Within r2SCAN, HoNi4P2 [P42/mnm] is found to have an average net Bader charge per Ho atom of 1.65 e, an average net Bader charge per Ni atom of 0.00 e and an average net Bader charge per P atom of -0.81 e.
ScCoRuAl [F4̄3m] was studied in r2SCAN (remark: metallic, and in good metals electrons carry most of the heat), where its Pugh ratio (K/G) equals 1.94, its longitudinal sound velocity equals 5.70 km/s, its shear-wave speed cs equals 3.15 km/s, its mean acoustic wave velocity equals 3.51 km/s, its ΘD equals 432 K and its minimal lattice thermal conductivity (k_min) equals 1.1 W/mK.
Within r2SCAN+U, V₇Sb₃O₂₄ [P1] is found to have an electron effective mass along a direction 7° from [100] of 3.2 m₀ and an electron effective mass me* at 23° to [11̄0] of 15 m₀.
Within r2SCAN, La6MnSn2S14 [P3] is found to have a principal EFG component Vzz at the Mn site of -0.062 ×10²¹ V/m², a quadrupole asymmetry parameter for manganese of 0.00, a magnitude of e²qQ/h at the Mn site of 0.496 MHz and a highest ν_NQR(Mn) of 0.149 MHz.
HfIrPd2 [P4/mmm] was studied in r2SCAN, where its N(EF) including spin-orbit coupling equals 0.74 per eV per atom.
Mg5In4 [I4/mmm] was studied in r2SCAN, where its principal EFG component Vzz at the In site equals -3.61 ×10²¹ V/m², its quadrupole asymmetry parameter for indium equals 0.82, its magnitude of e²qQ/h at the In site equals 67.3 MHz and its highest ν_NQR(In) equals 10.6 MHz.
Within r2SCAN+rVV10, C₁₅H₁₀BF₂NO [P1̄] is found to have a Pugh ratio (K/G) of 2.51, a longitudinal sound velocity of 3.69 km/s, a shear-wave speed cs of 1.88 km/s, a mean acoustic wave velocity of 2.11 km/s, a ΘD of 301 K and a minimal lattice thermal conductivity (k_min) of 0.95 W/mK.
Within r2SCAN, WIr₅Ga₄ [P4/mmm] is found to have an atomic volume of 14 Å^3/atom.
Ra3Sc4O9 [R-3m] was studied in r2SCAN, where its electron effective mass for density of states calculations equals 0.78 m₀, its electron effective density of states (Nc) at 300 K equals 1.7e+19 cm^-3, its energy distance from the lowest conduction band to the next equals 0.40 eV, its hole effective mass equals 2.2 m₀, its density-of-states mass md* for holes equals 2.6 m₀ and its effective density of states in the valence band at 300 K equals 1e+20 cm^-3.
Cu7Au3Ga4 [C2/m] was studied in r2SCAN, where its average net Bader charge per Cu atom equals 0.03 e, its average net Bader charge per Au atom equals -0.61 e and its average net Bader charge per Ga atom equals 0.41 e.
Within r2SCAN, Rh₅Cu [P4/mmm] is found to have an average net Bader charge per Rh atom of -0.04 e and an average net Bader charge per Cu atom of 0.18 e.
Within r2SCAN+rVV10, C₁₃H₁₂N₄O [P1̄] is found to have an E above hull of 264 meV/atom, a cohesive energy per atom of 5.03 eV per atom and a crystal density of 1.43 g/cc.
Within r2SCAN, ScCo₄Au [F4̄3m] is found to have a magnetic moment per atom of 1.1 μB per atom.
KCaCeBr₆ [P3̄1c] was studied in r2SCAN+U, where its average net Bader charge per K atom equals 0.87 e, its average net Bader charge per Ca atom equals 1.57 e, its average net Bader charge per Ce atom equals 2.01 e and its average net Bader charge per Br atom equals -0.74 e.
Within r2SCAN, Rh₃Pt₅ [P4/mmm] is found to have a C_abs/V of a small sphere in water (400–700 nm) of 9.2 μm²/μm³ and a C_abs/V of a small sphere in water (700–1350 nm) of 1.7 μm²/μm³.
AgPu(PO₄)₂ [P1̄] was studied in r2SCAN shifted to the HSE06 gap, where its static refractive index n(0) equals 1.89, its electronic dielectric constant equals 3.58, its real refractive index (589 nm) equals 2.03, its double refraction at long wavelengths equals 0.214, its birefringence Δn at 589 nm equals 0.363 and its direct optical absorption onset E_onset at 1 μm⁻¹ equals 2.36 eV.
Within r2SCAN+rVV10, OsBr₃Cl₂ [P1̄] is found to have an electron effective mass me* at 2° to [111̄] of 3.2 m₀, an electron effective mass me* at 17° to [011] of 12 m₀ and an electron effective mass me* at 11° to [11̄0] of 46 m₀.
HgV₄Cl₈ [C2/m] was studied in r2SCAN+U, where its nearest-neighbour V–Cl distance equals 2.49 Å and its Hg–Hg nearest-neighbor distance equals 3.64 Å.
NiPd4Pt2 [Cmmm] was studied in r2SCAN, where its number of 3d electrons per nickel atom in filled states equals 8.7, its Ni 3d-band center vs. EF (occupied states) equals -2.19 eV, its number of 4d electrons per palladium atom in filled states equals 9.3, its Pd 4d-band center vs. EF (occupied states) equals -2.79 eV, its number of 5d electrons per platinum atom in filled states equals 8.9 and its Pt 5d-band center vs. EF (occupied states) equals -3.17 eV.
Within r2SCAN + SOC, C₁₂H₁₃N₃ [P1̄] is found to have a r²SCAN bandgap including SOC of 2.56 eV.
HfMo2O8 [P-3m1] was studied in GW (G0W0@r2SCAN), where its calculated VBM–CBM gap equals 5.6 eV.
monoclinic Ba₂CuSi₂O₇ was studied in r2SCAN, where its number of 2p electrons per oxygen atom in filled states equals 5.2 and its centre of gravity of the occupied O 2p states with respect to the top of the valence band equals -2.95 eV.
Within r2SCAN, Y₄IrAg [F4̄3m] is found to have a real part of the dielectric constant at a wavelength of 633 nm of 2.5 and an optical dielectric constant (imaginary part, 633 nm) of 20.
CeSBr₃ [C2/m] was studied in r2SCAN+U, where its product of resistivity and electron mean free path along the least favourable axis equals 212 ×10⁻¹⁶ Ω m² and its spin polarization of the current equals 100 %.